{"compound": "RbKAuAs", "space_group": "P21/m", "method": "PET-OMat-S (machine-learned potential)", "volume per atom [Å3/atom]": 32.9}